DFT results

- magnesium silicon nitride(11-20) surface (space group #156), 7.7 Å thick layer: DFT-PBEsol ⟨dNN⟩ 1.770 angstrom, extent of the slab's atomic coordinates along the surface normal 6.776 angstrom, minimum nearest-neighbour distance 1.629 angstrom
- B2 TaW(1 1 0) surface, 6.9 Å thick layer: DFT-PBE ⟨dNN⟩ 2.777 angstrom, extent of the slab's atomic coordinates along the surface normal 4.531 angstrom, minimum nearest-neighbour distance 2.768 angstrom
- rock-salt lithium chloride(1 1 0) surface, 7.2 Å thick layer: DFT-PBEsol ⟨dNN⟩ 2.362 angstrom, extent of the slab's atomic coordinates along the surface normal 5.486 angstrom, minimum nearest-neighbour distance 2.336 angstrom
- Ga4GeS8(1 1 0) surface (space group #12), 3.5 Å thick layer: DFT-PBE (remark: doubtful: the cells may differ in a second way, such as a distortion that only some of them made, so their differences needn't come from the stated change) ⟨dNN⟩ 2.260 angstrom, extent of the slab's atomic coordinates along the surface normal 2.849 angstrom, minimum nearest-neighbour distance 2.220 angstrom
- In5GaTe6, free-standing 2D crystal: DFT (r2SCAN) ⟨dNN⟩ 2.749 angstrom, thickness d from the bottommost to the topmost atom 5.442 angstrom, cell length a 7.438 angstrom, average nearest-neighbor distance around Ga (CN = 4) 2.677 angstrom, average nearest-neighbor distance around In (CN = 4) 2.829 angstrom
- Hf2TaC3 (space group Immm), (001) surface, 14.5 Å film: DFT (r2SCAN) ⟨dNN⟩ 2.220 angstrom, extent of the slab's atomic coordinates along the surface normal 12.69 angstrom, minimum nearest-neighbour distance 2.143 angstrom
- Sc5InN6 (space group C2/m), (100) surface, 6.8 Å film: DFT (r2SCAN) ⟨dNN⟩ 2.224 angstrom, extent of the slab's atomic coordinates along the surface normal 4.598 angstrom, minimum nearest-neighbour distance 2.203 angstrom
- ordered In0.5Ga0.5As0.5Sb0.5(11-20) surface (space group #160), 8.6 Å thick layer: DFT-PBEsol ⟨dNN⟩ 2.567 angstrom, extent of the slab's atomic coordinates along the surface normal 7.673 angstrom, minimum nearest-neighbour distance 2.466 angstrom
- ZrP2 (space group Pnma), (010) surface, 7.0 Å film: DFT-PBEsol ⟨dNN⟩ 2.437 angstrom, extent of the slab's atomic coordinates along the surface normal 5.504 angstrom, minimum nearest-neighbour distance 2.273 angstrom
- InGaP2 (space group R-3m), (11-20) surface, 7.5 Å film: DFT-PBEsol ⟨dNN⟩ 2.454 angstrom, extent of the slab's atomic coordinates along the surface normal 5.797 angstrom, minimum nearest-neighbour distance 2.398 angstrom
- Co2PtAl (space group I4/mmm), (100) surface, 9.1 Å film: DFT-PBEsol ⟨dNN⟩ 2.502 angstrom, extent of the slab's atomic coordinates along the surface normal 7.303 angstrom, minimum nearest-neighbour distance 2.439 angstrom
- ferroelectric lithium niobate(11-20) surface, 10.4 Å thick layer: DFT-PBE ⟨dNN⟩ 1.884 angstrom, extent of the slab's atomic coordinates along the surface normal 9.799 angstrom, minimum nearest-neighbour distance 1.778 angstrom